crystal & method & remark & electron injection barrier [eV] & hole injection barrier [eV] \\
\hline
AuAl₂/Ge(111) metal-semiconductor junction & r²SCAN with HSE06 band edges & this method failed its lab check & 0.51 & 0.15 \\
WO₃(001) [P4/nmm] contacted by Pt₂Si(112) [I4/mmm] & r²SCAN+rVV10 with HSE06 band edges & this method failed a lab check: a barrier's change between two metals on one substrate & -0.52 & 2.19 \\